Formula, Case, Theory, on-site force constant of Au along the softest direction [eV/Å²], Au self-force constant in the principal direction of intermediate stiffness [eV/Å²], on-site force constant of Au along the stiffest direction [eV/Å²]
bixbyite In2O3, "Au_{In} defect, indium site of S6 point symmetry, uncharged defect", GGA-PBEsol, 11.9, 30.8, 34.3